First-principles data

Cu$_3$Y$_3$Sb$_4$ [I$\bar{4}$3d], Bi replacing Sb, 1-in-16 replacement by PET-MAD-S 1.6 (machine-learned potential) → energy of substitution 0.68 eV
Au3Ag3Ga [P63/m], Ge substituting for Ga, 1 in 4 by BEEF-vdW (remark: doubtful) → energy of substitution 0.47 eV
AlGa$_2$In$_4$P$_7$ [R3m], Cd replacing In (site 3 of 4), 1-in-12 replacement by DFT (PBEsol) (remark: doubtful: it relaxed to a cell whose proportions differ from the given one's by over 8%) → energy of substitution 0.93 eV
PtBa$_4$O$_6$ [R$\bar{3}$c], In replacing Pt, 1-in-4 replacement by r2SCAN+rVV10 → energy of substitution -1.45 eV
SiC$_2$N$_4$ [Pn$\bar{3}$m], Cd replacing Si, 1-in-4 replacement by BLYP (remark: doubtful: it includes the strain energy of another functional's geometry) → energy of substitution 5.86 eV
La$_4$GeAs$_2$ [I$\bar{4}$2d], In replacing Ge, 1-in-4 replacement by DFT (r2SCAN) → energy of substitution 1.17 eV
wolframite-type magnesium molybdate, Pd replacing Mg, 1-in-4 replacement by DFT (PBEsol) → energy of substitution 6.12 eV
Cu$_2$PtCo [P4mm], Pd replacing Pt, 1-in-8 replacement by DFT (PBEsol) → energy of substitution 0.21 eV